r2SCAN+rVV10//rev-vdW-DF2 predicts that the reaction Al(CH3)* → Al* + CH3* on Al-terminated Al3Ti(110) (remark: this method puts whole depositions too far uphill) has a reaction energy with each species adsorbed separately of 0.65 eV.